DFT results

| crystal | symmetry | case | functional | DFT (r2SCAN+rVV10) work of adhesion to the platinum (111) surface [J m⁻²] | r2SCAN+rVV10 wetting ratio with Pt(111) | excess energy per unit area of the interface with platinum (111) at the r²SCAN+rVV10 level [J m⁻²] |
|---|---|---|---|---|---|---|
| Zr9O10 | C2 | partner: Pt(111) | r²SCAN+rVV10 | 3.72 | 0.88 | 0.33 |